## tetragonal LaNiSb2 (P4/nmm), Al-on-Ni substitution, 12.5% Al-doped
DFT (PBEsol) results
density of states N(E) averaged over approximately E_F ± 0.4 eV: 0.585 states/eV per atom

## tetragonal Hf3Rh2Co (P4/mmm)
MS-B86bl results
remark: doubtful: a missing or small moment may come from starting with too little spin, or none
density of states N(E) averaged over approximately E_F ± 0.4 eV: 0.931 states/eV per atom

## tetragonal MgSc2Ru4Al (P4/mmm)
r2SCAN+SOC results
density of states N(E) averaged over approximately E_F ± 0.4 eV: 0.937 states/eV per atom

## Y3RhPd2Sn3 (P31m)
r2SCAN meta-GGA results
remark: doubtful: the k-mesh, or the interpolation on it, may be too coarse
density of states N(E) averaged over approximately E_F ± 0.4 eV: 0.382 states/eV per atom

## monoclinic TiPt3Ag2 (P2/m)
HSE06 hybrid DFT results
density of states N(E) averaged over approximately E_F ± 0.4 eV: 0.320 states/eV per atom

## monoclinic InAuAs2 (C2/m)
DFT (PBEsol) results
density of states N(E) averaged over approximately E_F ± 0.4 eV: 0.245 states/eV per atom

## monoclinic Y4CoPd (C2/c)
r2SCAN+rVV10 results
density of states N(E) averaged over approximately E_F ± 0.4 eV: 1.029 states/eV per atom

## Pt9InSn2 (P4/mmm), neutral Sn vacancy, 24-atom cell
r2SCAN+D3(BJ)-ATM results
density of states N(E) averaged over approximately E_F ± 0.4 eV: 0.634 states/eV per atom

## tetragonal Cr2InS4 (I4_1/amd), Cu-on-Cr substitution, 1 out of 8
r2SCAN+rVV10 results
density of states N(E) averaged over approximately E_F ± 0.4 eV: 0.298 states/eV per atom
DOS spin polarization near E_F: 70.05 %
cell spin magnetic moment: 22.24 μB
maximum spin magnetic moment on a single atom: 3.161 μB

## monoclinic SnSi3C (Cm), neutral vacant Sn site (4-fold site), 30-atom simulation cell
vdW-DF-cx results
density of states N(E) averaged over approximately E_F ± 0.4 eV: 0.205 states/eV per atom

## monoclinic ordered ScSi1.5Ge1.5 (C2/m)
r2SCAN meta-GGA results
density of states N(E) averaged over approximately E_F ± 0.4 eV: 0.331 states/eV per atom
modulus of rigidity (Hill average): 66.33 GPa
polycrystalline Young's modulus (Hill): 160.3 GPa
ν_H: 0.208
polycrystalline longitudinal sound velocity: 6.232 km s⁻¹
polycrystalline transverse sound velocity: 3.784 km s⁻¹

## trigonal Pd2In3 (P-3m1), Ti-on-In substitution (11-fold site), 16.7% Ti-doped
HSE06 hybrid DFT results
density of states N(E) averaged over approximately E_F ± 0.4 eV: 0.299 states/eV per atom

## tetragonal CoAl2 (P4/mmm), Pb-on-Al substitution, 1 out of 16
BEEF-vdW results
density of states N(E) averaged over approximately E_F ± 0.4 eV: 0.491 states/eV per atom

## cubic MnAl (manganese aluminum) (Pm-3m), Ti-on-Mn substitution, 1 out of 16
DFT (PBEsol) results
density of states N(E) averaged over approximately E_F ± 0.4 eV: 0.966 states/eV per atom
DOS spin polarization near E_F: -66.32 %
maximum spin magnetic moment on a single atom: 2.237 μB

## triclinic Ta2WCN2 (P1), S-on-N substitution (site 2 of 2), 1 out of 12
HISS results
density of states N(E) averaged over approximately E_F ± 0.4 eV: 0.137 states/eV per atom

## Ni2Ag2Cu2Al9 (P3m1)
r2SCAN meta-GGA results
density of states N(E) averaged over approximately E_F ± 0.4 eV: 0.223 states/eV per atom

## monoclinic Hf4TiCrC4 (C2/m), neutral N in an interstitial position, 30-atom simulation cell
HSE06 hybrid DFT results
density of states N(E) averaged over approximately E_F ± 0.4 eV: 0.276 states/eV per atom

## tetragonal CaIn2Bi (P4/mmm), neutral antisite Ca on the Bi sublattice, 32-atom simulation cell
r2SCAN+D3(BJ) results
density of states N(E) averaged over approximately E_F ± 0.4 eV: 0.418 states/eV per atom

## orthorhombic W2TiMoSe8 (Pmm2), Bi-on-Se substitution (next to 1 Mo and 2 W), 1 out of 16
HSE06 hybrid DFT results
density of states N(E) averaged over approximately E_F ± 0.4 eV: 0.268 states/eV per atom

## triclinic Nb10Ga3Sn3 (P1), neutral vacant Nb site (next to 1 Ga, 2 Nb and 3 Sn), 32-atom simulation cell
DFT (PBEsol) results
density of states N(E) averaged over approximately E_F ± 0.4 eV: 0.650 states/eV per atom

## trigonal Sr3ScTa2O9 (P-3m1), neutral antisite Sc on the Sr sublattice (site 2 of 2), 30-atom simulation cell
DFT-LDA results
density of states N(E) averaged over approximately E_F ± 0.4 eV: 0.186 states/eV per atom

## Y6Si2SbTe3 (P-1), In substituting for Si, 1 in 6
r2SCAN meta-GGA results
density of states N(E) averaged over approximately E_F ± 0.4 eV: 0.254 states/eV per atom

## monoclinic Pd3PtGe2 (C2/c)
OFR2 results
density of states N(E) averaged over approximately E_F ± 0.4 eV: 0.212 states/eV per atom

## hexagonal Ti2CAs (P6_3/mmc), Al-on-As substitution, 5.56% Al-doped
r2SCAN meta-GGA results
density of states N(E) averaged over approximately E_F ± 0.4 eV: 0.520 states/eV per atom